Relaxed structures from a DFT study of vanadium (V, which isn't a vacancy) on Al's site in AlN (P63mc)

They can include metastable forms and reference structures, such as a clean host or a free molecule. Learned potentials proposed many of the starting structures, and made any amorphous part.

A periodic cell (Al149N150V, charge +2), relaxed in DD-r2SCAN (23.6% exact exchange):
300
Lattice="15.468 0 0 -7.734 13.3956 0 0 0 14.8518" pbc="T T T"
Al 0.016 1.796 -0.001
Al 6.17 1.796 -0.001
Al 9.228 1.813 0.016
Al 12.425 1.813 0.016
Al 10.827 4.473 0.003
Al -3.096 7.146 -0.001
Al 3.093 7.125 -0.001
Al 9.282 7.146 -0.001
Al -4.641 9.821 -0.001
Al -1.554 9.82 0.003
Al 1.549 9.765 0.016
Al 4.637 9.765 0.016
Al 7.74 9.82 0.003
Al -0.05 12.534 0.016
Al 6.236 12.534 0.016
N 3.093 12.503 1.784
N -0.003 1.785 1.888
N 3.093 1.786 1.888
N 6.189 1.785 1.888
N 9.279 1.784 1.886
N 12.375 1.784 1.886
N -1.548 4.464 1.887
N 1.546 4.465 1.888
N 4.64 4.465 1.888
N 7.734 4.464 1.887
N 10.827 4.463 1.89
N -3.094 7.144 1.889
N 0 7.145 1.887
N 3.093 7.147 1.888
N 6.186 7.145 1.887
N 9.28 7.144 1.889
N -4.641 9.824 1.889
N -1.545 9.825 1.89
N 1.549 9.824 1.886
N 4.637 9.824 1.886
N 7.731 9.825 1.89
N -6.189 12.503 1.887
N -3.093 12.503 1.887
N 0.001 12.505 1.886
N 6.185 12.505 1.886
Al 1.55 0.894 2.477
Al 4.636 0.894 2.477
Al 7.722 0.9 2.49
Al 13.932 0.9 2.49
Al 10.827 0.951 2.488
Al 0.002 3.575 2.477
Al 3.093 3.572 2.475
Al 6.184 3.575 2.477
Al 9.277 3.587 2.483
Al 12.377 3.587 2.483
Al 1.545 6.248 2.477
Al 4.641 6.248 2.477
Al -1.549 6.252 2.476
Al 7.734 6.252 2.476
Al 10.827 6.255 2.477
Al -3.097 8.929 2.477
Al -0.012 8.92 2.483
Al 3.093 8.917 2.49
Al 6.198 8.92 2.483
Al 9.283 8.929 2.477
Al -4.641 11.608 2.476
Al -1.562 11.605 2.483
Al 1.496 11.581 2.488
Al 4.69 11.581 2.488
Al 7.748 11.605 2.483
N 1.545 0.893 4.365
N 4.641 0.893 4.365
N 7.735 0.892 4.369
N 10.827 0.882 4.353
N 13.919 0.892 4.369
N -0.002 3.571 4.365
N 3.093 3.572 4.364
N 6.188 3.571 4.365
N 9.281 3.568 4.367
N 12.372 3.568 4.367
N 10.827 6.25 4.365
N -1.547 6.251 4.365
N 1.546 6.253 4.365
N 4.64 6.253 4.365
N 7.733 6.251 4.365
N -3.093 8.931 4.365
N 0.003 8.934 4.367
N 3.093 8.933 4.369
N 6.183 8.934 4.367
N 9.279 8.931 4.365
N -4.641 11.61 4.365
N -1.543 11.611 4.367
N 1.556 11.615 4.353
N 4.63 11.615 4.353
N 7.729 11.611 4.367
Al 0.004 1.789 4.956
Al 3.093 1.787 4.951
Al 6.182 1.789 4.956
Al 9.276 1.788 4.96
Al 12.378 1.788 4.96
Al -1.545 4.467 4.954
Al 1.547 4.465 4.951
Al 4.639 4.465 4.951
Al 7.731 4.467 4.954
Al 10.827 4.468 4.955
Al -3.094 7.144 4.952
Al -0.001 7.142 4.954
Al 3.093 7.139 4.956
Al 6.187 7.142 4.954
Al 9.28 7.144 4.952
Al -4.641 9.823 4.952
Al -1.55 9.822 4.955
Al 1.546 9.818 4.96
Al 4.639 9.818 4.96
Al 7.736 9.822 4.955
Al -6.186 12.504 4.954
Al -3.096 12.504 4.954
Al -0.005 12.505 4.96
Al 3.093 12.503 4.972
Al 6.191 12.505 4.96
N -0.002 1.785 6.844
N 3.093 1.786 6.841
N 6.188 1.785 6.844
N 9.283 1.784 6.846
N 12.371 1.784 6.846
N -1.548 4.465 6.843
N 1.546 4.465 6.841
N 4.64 4.465 6.841
N 7.734 4.465 6.843
N 10.827 4.464 6.844
N -3.094 7.144 6.841
N 0 7.145 6.843
N 3.093 7.146 6.844
N 6.186 7.145 6.843
N 9.28 7.144 6.841
N -4.641 9.824 6.841
N -1.546 9.824 6.844
N 1.547 9.827 6.846
N 4.639 9.827 6.846
N 7.732 9.824 6.844
N -6.189 12.502 6.843
N -3.093 12.502 6.843
N 0.003 12.502 6.846
N 6.183 12.502 6.846
N 3.093 12.503 6.855
Al 1.548 0.893 7.426
Al 4.638 0.893 7.426
Al 7.731 0.895 7.429
Al 10.827 0.898 7.435
Al 13.923 0.895 7.429
Al 0 3.574 7.426
Al 3.093 3.572 7.425
Al 6.186 3.574 7.426
Al 9.28 3.576 7.427
Al 12.374 3.576 7.427
Al 1.545 6.25 7.426
Al 4.64 6.25 7.426
Al -1.548 6.252 7.426
Al 7.734 6.252 7.426
Al 10.827 6.253 7.425
Al -3.096 8.93 7.425
Al -0.004 8.928 7.427
Al 3.093 8.928 7.429
Al 6.19 8.928 7.427
Al 9.282 8.93 7.425
Al -4.641 11.609 7.426
Al -1.551 11.608 7.427
Al 1.542 11.607 7.435
Al 4.644 11.607 7.435
Al 7.737 11.608 7.427
N 1.546 0.893 9.318
N 4.64 0.893 9.318
N 7.734 0.893 9.324
N 10.827 0.895 9.332
N 13.92 0.893 9.324
N -0.001 3.573 9.318
N 3.093 3.572 9.316
N 6.187 3.573 9.318
N 9.28 3.572 9.321
N 12.374 3.572 9.321
N -1.548 6.252 9.318
N 1.546 6.251 9.318
N 4.64 6.251 9.318
N 7.734 6.252 9.318
N 10.827 6.251 9.317
N -3.094 8.931 9.317
N 0 8.93 9.321
N 3.093 8.931 9.324
N 6.186 8.93 9.321
N 9.28 8.931 9.317
N -4.641 11.609 9.318
N -1.547 11.61 9.321
N 1.544 11.608 9.332
N 4.642 11.608 9.332
N 7.733 11.61 9.321
Al 0.005 1.79 9.898
Al 3.093 1.788 9.898
Al 6.181 1.79 9.898
Al 9.273 1.793 9.896
Al 12.38 1.793 9.896
Al -1.545 4.468 9.898
Al 1.547 4.465 9.898
Al 4.638 4.465 9.898
Al 7.731 4.468 9.898
Al 10.827 4.47 9.898
Al -3.095 7.145 9.898
Al -0.002 7.141 9.898
Al 3.093 7.138 9.898
Al 6.187 7.141 9.898
Al 9.281 7.145 9.898
Al -4.641 9.823 9.898
Al -1.551 9.821 9.898
Al 1.543 9.814 9.896
Al 4.642 9.814 9.896
Al 7.737 9.821 9.898
Al -6.184 12.504 9.898
Al -3.098 12.504 9.898
Al -0.01 12.505 9.896
Al 3.093 12.503 9.877
Al 6.196 12.505 9.896
N 0 1.786 11.792
N 3.093 1.786 11.791
N 6.186 1.786 11.792
N 9.281 1.784 11.803
N 12.373 1.784 11.803
N -1.548 4.464 11.793
N 1.546 4.465 11.791
N 4.639 4.465 11.791
N 7.734 4.464 11.793
N 10.827 4.465 11.793
N -3.094 7.144 11.791
N 0 7.145 11.793
N 3.093 7.144 11.792
N 6.186 7.145 11.793
N 9.28 7.144 11.791
N -4.641 9.824 11.791
N -1.547 9.824 11.793
N 1.548 9.826 11.803
N 4.638 9.826 11.803
N 7.733 9.824 11.793
N -6.189 12.503 11.793
N -3.093 12.503 11.793
N 0.002 12.503 11.803
N 3.093 12.503 11.792
N 6.184 12.503 11.803
Al 10.827 0.897 12.304
Al 1.543 11.608 12.304
Al 4.643 11.608 12.304
Al 1.55 0.894 12.372
Al 4.636 0.894 12.372
Al 7.722 0.899 12.368
Al 13.931 0.899 12.368
Al 0.002 3.575 12.372
Al 3.093 3.572 12.373
Al 6.184 3.575 12.372
Al 9.28 3.582 12.369
Al 12.374 3.582 12.369
Al 1.545 6.248 12.372
Al 4.641 6.248 12.372
Al -1.549 6.252 12.371
Al 7.735 6.252 12.371
Al 10.827 6.255 12.372
Al -3.097 8.929 12.372
Al -0.009 8.925 12.369
Al 3.093 8.918 12.368
Al 6.195 8.925 12.369
Al 9.283 8.929 12.372
Al -4.641 11.608 12.371
Al -1.556 11.605 12.369
Al 7.742 11.605 12.369
N 10.827 0.827 14.287
N 1.546 0.891 14.265
N 4.64 0.891 14.265
N 7.731 0.894 14.265
N 13.922 0.894 14.265
N -0.003 3.573 14.265
N 3.093 3.572 14.265
N 6.189 3.573 14.265
N 9.287 3.564 14.265
N 12.367 3.564 14.265
N 10.827 6.25 14.265
N -1.55 6.253 14.264
N 1.544 6.253 14.265
N 4.642 6.253 14.265
N 7.736 6.253 14.264
N -3.093 8.931 14.265
N 0.003 8.94 14.265
N 3.093 8.928 14.265
N 6.183 8.94 14.265
N 9.279 8.931 14.265
N -4.641 11.607 14.264
N -1.537 11.608 14.265
N 1.603 11.643 14.287
N 4.583 11.643 14.287
N 7.723 11.608 14.265
Al 3.093 1.788 14.85
Al -1.543 4.471 14.85
Al 1.547 4.465 14.85
Al 4.639 4.465 14.85
Al 7.729 4.471 14.85
Al -0.004 7.138 14.85
Al 6.19 7.138 14.85
Al -6.18 12.503 14.85
Al -3.102 12.503 14.85
V 3.093 12.503 14.831

A periodic cell (Al149N150V, charge +1, net moment 1 μB), relaxed in DD-r2SCAN (23.6% exact exchange):
300
Lattice="15.468 0 0 -7.734 13.3956 0 0 0 14.8518" pbc="T T T"
N 0.001 1.788 1.889
N 3.093 1.786 1.89
N 6.187 1.786 1.89
N 9.279 1.788 1.889
N 12.374 1.792 1.891
N -1.546 4.467 1.89
N 1.547 4.464 1.889
N 4.64 4.464 1.89
N 7.732 4.464 1.889
N 10.826 4.467 1.89
N -3.094 7.146 1.89
N 0.001 7.145 1.89
N 3.093 7.14 1.89
N 6.186 7.14 1.89
N 9.279 7.145 1.89
N -4.641 9.826 1.889
N -1.547 9.826 1.889
N 1.546 9.826 1.89
N 4.64 9.809 1.909
N 7.733 9.826 1.89
N -6.19 12.506 1.888
N -3.094 12.505 1.889
N 0.001 12.506 1.888
N 3.097 12.52 1.881
N 6.182 12.52 1.881
V 4.64 11.595 2.422
Al 1.55 0.897 2.476
Al 4.64 0.895 2.474
Al 7.73 0.897 2.476
Al 10.823 0.933 2.487
Al 13.924 0.933 2.487
Al 0.001 3.578 2.475
Al 3.094 3.571 2.475
Al 6.186 3.571 2.475
Al 9.278 3.578 2.475
Al 12.374 3.585 2.476
Al 1.542 6.245 2.476
Al 4.64 6.244 2.478
Al 7.738 6.245 2.476
Al -1.548 6.254 2.475
Al 10.828 6.254 2.475
Al -3.094 8.931 2.474
Al -0.01 8.927 2.475
Al 3.057 8.903 2.489
Al 6.223 8.903 2.489
Al 9.289 8.927 2.475
Al -4.637 11.61 2.474
Al -1.552 11.61 2.474
Al 1.519 11.601 2.481
Al 7.76 11.601 2.481
N 4.64 11.599 4.325
N 1.545 0.893 4.366
N 4.64 0.893 4.365
N 7.735 0.893 4.366
N 10.829 0.892 4.367
N 13.919 0.892 4.367
N -0.002 3.571 4.365
N 3.092 3.572 4.366
N 6.187 3.572 4.366
N 9.281 3.571 4.365
N 12.374 3.572 4.366
N -1.548 6.252 4.365
N 1.545 6.25 4.366
N 4.64 6.251 4.367
N 7.734 6.25 4.366
N 10.827 6.252 4.365
N -3.094 8.931 4.365
N 0 8.931 4.365
N 3.09 8.926 4.368
N 6.189 8.926 4.368
N 9.279 8.931 4.365
N -4.642 11.61 4.364
N -1.547 11.61 4.364
N 1.546 11.608 4.361
N 7.734 11.608 4.361
Al 0.004 1.79 4.956
Al 3.094 1.787 4.951
Al 6.185 1.787 4.951
Al 9.275 1.79 4.956
Al 12.374 1.793 4.96
Al -1.547 4.467 4.952
Al 1.546 4.464 4.952
Al 4.64 4.462 4.952
Al 7.733 4.464 4.952
Al 10.827 4.467 4.952
Al -3.094 7.145 4.951
Al -0.002 7.143 4.952
Al 3.091 7.134 4.957
Al 6.189 7.134 4.957
Al 9.282 7.143 4.952
Al -4.639 9.823 4.952
Al -1.549 9.823 4.952
Al 1.54 9.82 4.958
Al 4.64 9.792 4.959
Al 7.739 9.82 4.958
Al -6.181 12.505 4.954
Al -3.094 12.504 4.951
Al -0.007 12.505 4.954
Al 3.072 12.509 4.953
Al 6.207 12.509 4.953
N -0.002 1.784 6.843
N 3.092 1.785 6.841
N 6.187 1.785 6.841
N 9.282 1.784 6.843
N 12.374 1.785 6.845
N -1.548 4.465 6.842
N 1.546 4.465 6.842
N 4.64 4.465 6.842
N 7.734 4.465 6.842
N 10.827 4.465 6.842
N -3.094 7.145 6.841
N 0 7.145 6.842
N 3.093 7.145 6.844
N 6.186 7.145 6.844
N 9.279 7.145 6.842
N -4.642 9.824 6.841
N -1.547 9.824 6.841
N 1.547 9.824 6.844
N 4.64 9.827 6.837
N 7.732 9.824 6.844
N -6.191 12.502 6.842
N -3.094 12.502 6.841
N 0.002 12.502 6.842
N 3.098 12.499 6.834
N 6.181 12.499 6.834
Al 1.547 0.893 7.428
Al 4.64 0.893 7.426
Al 7.732 0.893 7.428
Al 10.827 0.894 7.43
Al 13.92 0.894 7.43
Al -0.001 3.573 7.428
Al 3.093 3.572 7.427
Al 6.187 3.572 7.427
Al 9.28 3.573 7.428
Al 12.374 3.575 7.428
Al 4.64 6.249 7.43
Al -1.548 6.252 7.426
Al 1.545 6.25 7.429
Al 7.735 6.25 7.429
Al 10.827 6.252 7.426
Al -3.094 8.93 7.426
Al -0.003 8.929 7.428
Al 3.091 8.928 7.432
Al 6.189 8.928 7.432
Al 9.282 8.929 7.428
Al -4.64 11.609 7.427
Al -1.548 11.609 7.427
Al 1.545 11.609 7.431
Al 4.64 11.608 7.437
Al 7.734 11.609 7.431
N 1.546 0.893 9.318
N 4.64 0.893 9.317
N 7.734 0.893 9.318
N 10.827 0.89 9.32
N 13.92 0.89 9.32
N -0.001 3.572 9.317
N 3.093 3.572 9.317
N 6.187 3.572 9.317
N 9.281 3.572 9.317
N 12.374 3.572 9.318
N -1.547 6.252 9.317
N 1.546 6.252 9.318
N 4.64 6.251 9.319
N 7.733 6.252 9.318
N 10.827 6.252 9.317
N -3.094 8.931 9.317
N 0 8.931 9.318
N 3.095 8.931 9.321
N 6.185 8.931 9.321
N 9.279 8.931 9.318
N -4.642 11.61 9.317
N -1.547 11.61 9.317
N 1.549 11.61 9.321
N 4.64 11.609 9.325
N 7.731 11.61 9.321
Al 0.001 1.787 9.901
Al 3.094 1.786 9.901
Al 6.186 1.786 9.901
Al 9.279 1.787 9.901
Al 12.374 1.788 9.901
Al -1.547 4.466 9.901
Al 1.546 4.465 9.901
Al 4.64 4.464 9.901
Al 7.733 4.465 9.901
Al 10.827 4.466 9.901
Al -3.094 7.145 9.901
Al -0.001 7.144 9.901
Al 3.093 7.142 9.903
Al 6.187 7.142 9.903
Al 9.281 7.144 9.901
Al -4.64 9.824 9.901
Al -1.548 9.824 9.901
Al 1.545 9.822 9.903
Al 4.64 9.821 9.908
Al 7.735 9.822 9.903
Al -6.186 12.504 9.901
Al -3.094 12.503 9.9
Al -0.003 12.504 9.901
Al 3.092 12.503 9.908
Al 6.188 12.503 9.908
N 0 1.787 11.792
N 3.093 1.786 11.792
N 6.186 1.786 11.792
N 9.28 1.787 11.792
N 12.374 1.788 11.793
N -1.547 4.466 11.792
N 1.546 4.465 11.792
N 4.64 4.465 11.793
N 7.733 4.465 11.792
N 10.827 4.466 11.792
N -3.094 7.145 11.792
N -0.001 7.145 11.793
N 3.093 7.144 11.795
N 6.187 7.144 11.795
N 9.28 7.145 11.793
N -4.641 9.824 11.792
N -1.547 9.824 11.792
N 1.546 9.823 11.796
N 4.64 9.823 11.805
N 7.733 9.823 11.796
N -6.187 12.503 11.793
N -3.094 12.503 11.792
N -0.001 12.503 11.793
N 3.094 12.502 11.804
N 6.186 12.502 11.804
Al 1.548 0.895 12.374
Al 4.64 0.894 12.374
Al 7.732 0.895 12.374
Al 10.826 0.901 12.371
Al 13.922 0.901 12.371
Al 0 3.575 12.374
Al 3.093 3.572 12.375
Al 6.186 3.572 12.375
Al 9.28 3.575 12.374
Al 12.374 3.577 12.374
Al 1.544 6.25 12.375
Al 4.64 6.249 12.375
Al 7.735 6.25 12.375
Al -1.548 6.252 12.375
Al 10.828 6.252 12.375
Al -3.094 8.93 12.375
Al -0.004 8.929 12.375
Al 3.089 8.926 12.374
Al 6.191 8.926 12.374
Al 9.283 8.929 12.375
Al -4.639 11.61 12.374
Al -1.55 11.61 12.374
Al 1.54 11.608 12.372
Al 4.64 11.609 12.373
Al 7.74 11.608 12.372
N 1.545 0.894 14.267
N 4.64 0.893 14.266
N 7.734 0.894 14.267
N 10.827 0.898 14.268
N 13.92 0.898 14.268
N -0.001 3.574 14.267
N 3.093 3.572 14.267
N 6.187 3.572 14.267
N 9.281 3.574 14.267
N 12.374 3.575 14.267
N -1.548 6.253 14.267
N 1.545 6.251 14.267
N 4.64 6.251 14.268
N 7.734 6.251 14.267
N 10.827 6.253 14.267
N -3.094 8.931 14.267
N -0.001 8.931 14.268
N 3.092 8.929 14.274
N 6.187 8.929 14.274
N 9.28 8.931 14.268
N -4.641 11.61 14.267
N -1.548 11.61 14.267
N 1.544 11.608 14.269
N 4.64 11.607 14.289
N 7.736 11.608 14.269
Al 0.004 1.792 14.848
Al 3.094 1.787 14.849
Al 6.185 1.787 14.849
Al 9.275 1.792 14.848
Al 12.374 1.795 14.848
Al -1.547 4.468 14.849
Al 1.547 4.465 14.849
Al 4.64 4.463 14.85
Al 7.733 4.465 14.849
Al 10.826 4.468 14.849
Al -3.094 7.145 14.85
Al -0.002 7.143 14.85
Al 3.091 7.136 14.849
Al 6.188 7.136 14.849
Al 9.282 7.143 14.85
Al -4.639 9.824 14.849
Al -1.55 9.824 14.849
Al 1.54 9.821 14.847
Al 4.64 9.809 14.815
Al 7.74 9.821 14.847
Al -6.181 12.506 14.846
Al -3.094 12.504 14.849
Al -0.007 12.506 14.846
Al 3.081 12.511 14.81
Al 6.199 12.511 14.81

A periodic cell (Al149N150V, net moment 2 μB), relaxed in DD-r2SCAN (23.6% exact exchange):
300
Lattice="15.468 0 0 -7.734 13.3956 0 0 0 14.8518" pbc="T T T"
Al 0.002 1.791 -0.001
Al 3.094 1.787 0
Al 6.186 1.787 0
Al 9.277 1.791 -0.001
Al -1.547 4.466 -0.001
Al 1.546 4.465 -0.001
Al 4.64 4.465 0
Al 7.733 4.465 -0.001
Al 10.827 4.466 -0.001
Al -3.094 7.144 -0.001
Al -0.001 7.144 -0.001
Al 3.09 7.14 -0.001
Al 6.189 7.14 -0.001
Al 9.281 7.144 -0.001
Al -4.64 9.823 -0.001
Al -1.548 9.823 -0.001
Al -6.182 12.503 -0.001
Al -3.094 12.503 -0.001
Al -0.006 12.503 -0.001
N 0.01 1.801 1.889
N 3.095 1.788 1.891
N 6.184 1.788 1.891
N 9.269 1.801 1.889
N 12.374 1.787 1.892
N -1.547 4.467 1.891
N 1.547 4.465 1.89
N 4.64 4.463 1.891
N 7.733 4.465 1.89
N 10.827 4.467 1.891
N -3.094 7.144 1.891
N -0.002 7.144 1.891
N 3.085 7.127 1.889
N 6.194 7.127 1.889
N 9.281 7.144 1.891
N 4.64 9.729 1.865
N -4.64 9.823 1.891
N -1.549 9.823 1.891
N 1.545 9.823 1.892
N 7.734 9.823 1.892
N -6.169 12.505 1.889
N -3.094 12.504 1.89
N -0.019 12.505 1.889
N 3.011 12.55 1.865
N 6.269 12.55 1.865
V 4.64 11.61 2.414
Al 1.55 0.895 2.474
Al 4.64 0.893 2.475
Al 7.73 0.895 2.474
Al 10.811 0.916 2.478
Al 13.936 0.916 2.478
Al 0.002 3.579 2.477
Al 3.093 3.572 2.475
Al 6.186 3.572 2.475
Al 9.277 3.579 2.477
Al 12.374 3.575 2.475
Al 1.542 6.246 2.477
Al 4.64 6.247 2.474
Al 7.738 6.246 2.477
Al -1.549 6.252 2.476
Al 10.828 6.252 2.476
Al -3.094 8.929 2.476
Al -0.003 8.929 2.475
Al 3.081 8.906 2.478
Al 6.198 8.906 2.478
Al 9.283 8.929 2.475
Al -4.634 11.609 2.477
Al -1.555 11.609 2.477
Al 1.519 11.612 2.478
Al 7.761 11.612 2.478
N 1.547 0.894 4.367
N 4.64 0.893 4.367
N 7.733 0.894 4.367
N 10.825 0.897 4.369
N 13.923 0.897 4.369
N 0 3.574 4.368
N 3.093 3.572 4.367
N 6.187 3.572 4.367
N 9.28 3.574 4.368
N 12.374 3.573 4.367
N -1.548 6.252 4.367
N 1.545 6.25 4.368
N 4.64 6.251 4.367
N 7.735 6.25 4.368
N 10.827 6.252 4.367
N -3.094 8.93 4.367
N -0.001 8.93 4.367
N 3.091 8.927 4.369
N 6.189 8.927 4.369
N 9.281 8.93 4.367
N -4.639 11.609 4.368
N -1.549 11.609 4.368
N 1.542 11.61 4.369
N 4.64 11.61 4.416
N 7.738 11.61 4.369
Al 0.001 1.788 4.953
Al 3.093 1.787 4.95
Al 6.186 1.787 4.95
Al 9.278 1.788 4.953
Al 12.374 1.787 4.953
Al -1.548 4.466 4.951
Al 1.546 4.465 4.952
Al 4.64 4.465 4.95
Al 7.733 4.465 4.952
Al 10.827 4.466 4.951
Al -3.094 7.144 4.951
Al -0.001 7.144 4.951
Al 3.092 7.142 4.953
Al 6.187 7.142 4.953
Al 9.281 7.144 4.951
Al -4.641 9.823 4.951
Al -1.548 9.823 4.951
Al 1.546 9.823 4.953
Al 4.64 9.818 4.957
Al 7.734 9.823 4.953
Al -6.185 12.504 4.953
Al -3.094 12.503 4.952
Al -0.004 12.504 4.953
Al 3.088 12.505 4.957
Al 6.191 12.505 4.957
N 0 1.787 6.844
N 3.093 1.786 6.842
N 6.186 1.786 6.842
N 9.279 1.787 6.844
N 12.374 1.786 6.844
N -1.548 4.466 6.842
N 1.546 4.465 6.843
N 4.64 4.465 6.842
N 7.733 4.465 6.843
N 10.827 4.466 6.842
N -3.094 7.144 6.842
N -0.001 7.144 6.842
N 3.092 7.143 6.844
N 6.187 7.143 6.844
N 9.28 7.144 6.842
N -4.641 9.823 6.842
N -1.548 9.823 6.842
N 1.546 9.824 6.844
N 4.64 9.818 6.849
N 7.733 9.824 6.844
N -6.187 12.503 6.844
N -3.094 12.503 6.843
N -0.002 12.503 6.844
N 3.088 12.505 6.849
N 6.191 12.505 6.849
Al 1.547 0.894 7.426
Al 4.64 0.894 7.426
Al 7.732 0.894 7.426
Al 10.826 0.894 7.429
Al 13.922 0.894 7.429
Al -0.001 3.573 7.426
Al 3.093 3.572 7.426
Al 6.186 3.572 7.426
Al 9.28 3.573 7.426
Al 12.374 3.573 7.426
Al -1.548 6.252 7.426
Al 1.545 6.251 7.426
Al 4.64 6.25 7.427
Al 7.734 6.251 7.426
Al 10.827 6.252 7.426
Al -3.094 8.93 7.426
Al -0.001 8.93 7.426
Al 3.093 8.929 7.429
Al 6.187 8.929 7.429
Al 9.281 8.93 7.426
Al -4.64 11.609 7.426
Al -1.548 11.609 7.426
Al 1.545 11.61 7.429
Al 4.64 11.61 7.421
Al 7.735 11.61 7.429
N 1.547 0.894 9.317
N 4.64 0.893 9.317
N 7.732 0.894 9.317
N 10.827 0.893 9.321
N 13.921 0.893 9.321
N -0.001 3.573 9.317
N 3.093 3.572 9.317
N 6.186 3.572 9.317
N 9.28 3.573 9.317
N 12.374 3.573 9.316
N -1.548 6.252 9.317
N 1.545 6.251 9.317
N 4.64 6.25 9.317
N 7.734 6.251 9.317
N 10.827 6.252 9.317
N -3.094 8.93 9.317
N -0.002 8.93 9.316
N 3.093 8.93 9.321
N 6.186 8.93 9.321
N 9.281 8.93 9.316
N -4.641 11.609 9.317
N -1.548 11.609 9.317
N 1.546 11.61 9.321
N 4.64 11.61 9.317
N 7.734 11.61 9.321
Al 0.001 1.787 9.9
Al 3.093 1.786 9.901
Al 6.186 1.786 9.901
Al 9.279 1.787 9.9
Al 12.374 1.788 9.9
Al -1.548 4.466 9.901
Al 1.546 4.465 9.901
Al 4.64 4.465 9.901
Al 7.733 4.465 9.901
Al 10.827 4.466 9.901
Al -3.094 7.144 9.901
Al -0.001 7.144 9.901
Al 3.093 7.143 9.9
Al 6.187 7.143 9.9
Al 9.281 7.144 9.901
Al -4.641 9.823 9.901
Al -1.548 9.823 9.901
Al 1.545 9.823 9.9
Al 4.64 9.825 9.904
Al 7.735 9.823 9.9
Al -6.187 12.503 9.9
Al -3.094 12.503 9.9
Al -0.002 12.503 9.9
Al 3.095 12.502 9.904
Al 6.185 12.502 9.904
N 0.001 1.787 11.79
N 3.093 1.786 11.792
N 6.186 1.786 11.792
N 9.278 1.787 11.79
N 12.374 1.789 11.789
N -1.548 4.466 11.792
N 1.547 4.465 11.791
N 4.64 4.465 11.792
N 7.733 4.465 11.791
N 10.827 4.466 11.792
N -3.094 7.144 11.792
N -0.001 7.144 11.792
N 3.093 7.142 11.79
N 6.187 7.142 11.79
N 9.281 7.144 11.792
N -4.641 9.823 11.792
N -1.548 9.823 11.792
N 1.544 9.822 11.789
N 4.64 9.826 11.8
N 7.736 9.822 11.789
N -6.186 12.504 11.79
N -3.094 12.503 11.791
N -0.003 12.504 11.79
N 3.095 12.502 11.8
N 6.184 12.502 11.8
Al 1.547 0.894 12.376
Al 4.64 0.893 12.376
Al 7.733 0.894 12.376
Al 10.826 0.898 12.371
Al 13.921 0.898 12.371
Al 0 3.573 12.375
Al 3.093 3.572 12.376
Al 6.186 3.572 12.376
Al 9.28 3.573 12.375
Al 12.374 3.574 12.376
Al -1.548 6.252 12.376
Al 1.545 6.251 12.375
Al 4.64 6.251 12.376
Al 7.734 6.251 12.375
Al 10.827 6.252 12.376
Al -3.094 8.93 12.376
Al -0.002 8.93 12.376
Al 3.089 8.928 12.371
Al 6.19 8.928 12.371
Al 9.281 8.93 12.376
Al -4.64 11.609 12.375
Al -1.549 11.609 12.375
Al 1.542 11.608 12.371
Al 4.64 11.61 12.391
Al 7.738 11.608 12.371
N 1.547 0.893 14.267
N 4.64 0.893 14.267
N 7.733 0.893 14.267
N 10.825 0.903 14.259
N 13.922 0.903 14.259
N 0 3.575 14.265
N 3.093 3.572 14.267
N 6.187 3.572 14.267
N 9.28 3.575 14.265
N 12.374 3.574 14.268
N 1.544 6.25 14.265
N 7.736 6.25 14.265
N -1.548 6.252 14.267
N 4.64 6.251 14.267
N 10.827 6.252 14.267
N -3.094 8.93 14.267
N -0.002 8.93 14.268
N 3.085 8.924 14.259
N 6.194 8.924 14.259
N 9.282 8.93 14.268
N -4.639 11.609 14.265
N -1.55 11.609 14.265
N 1.537 11.606 14.259
N 4.64 11.61 14.305
N 7.742 11.606 14.259
Al 12.374 1.788 14.85
Al 1.545 9.823 14.85
Al 4.64 9.798 14.838
Al 7.735 9.823 14.85
Al 3.07 12.516 14.838
Al 6.209 12.516 14.838
